the reaction Ru(EtCp)2* → Ru(EtCp)* + (EtCp)* on Ru(0001) precovered with 7.5 O per nm² (surface cell area 1.59 nm²) was studied in rev-vdW-DF2 (remark: this method missed its lab check on clean surfaces' barriers; the clean surface's value is doubtful; DFT didn't follow the whole path), where its TS energy shift, covered minus clean surface, gas-referenced equals 0.24 eV.
the splitting of surface-bound H2O into surface-bound OH and H on the molybdenum (110) surface already carrying 2.3 cyclopentadienyl ligands per square nanometer (surface cell area 1.75 nm²) was studied in RPBE//rev-vdW-DF2 (remark: the clean surface's cell may differ in width), where its TS energy shift, covered minus clean surface, gas-referenced equals 0.19 eV.
the reaction RhCp(CO)2* → Rh(cyclo[CCHCHCHCH])(CO)2* + H* on Rh(111) precovered with 5.7 CO per nm² (surface cell area 1.57 nm²) was studied in optB88-vdW//rev-vdW-DF2 (remark: the same calculation in rev-vdW-DF2 missed its lab check on clean surfaces' barriers; the barrier may be too high, as the path starts above the reactants' lowest state; the clean surface's value is doubtful; the clean surface's cell may differ in width), where its TS energy shift, covered minus clean surface, gas-referenced equals -0.03 eV.